Computed values

| Compound | Symmetry | Case | Functional | Resistivity times mean free path, ρλ (along c) [10⁻¹⁶ Ω m²] |
|---|---|---|---|---|
| CoPtSi4 | P4/mmm | at 12 GPa | r²SCAN | 15.27 |
| tetragonal PdAuSn | No. 107 | at the lattice parameters of AgAuSn | r²SCAN | 12.04 |
| tetragonal CaAgIn | No. 139 | - | r²SCAN | 132.2 |
| tetragonal ordered Ir2Ge0.5Si0.5 | No. 99 | - | GGA-PBEsol | 12.48 |
| tetragonal NbNi4 | No. 87 | - | r²SCAN+rVV10 | 12.58 |
| tetragonal Ti5W | No. 123 | - | GGA-PBEsol | 12.39 |
| rhombohedral Pd4Mo | No. 166 | - | GGA-PBEsol | 14.81 |
| Pd2AuAl3 | P4/mmm | on the lattice of Pd2NiAl3 | r²SCAN | 10.13 |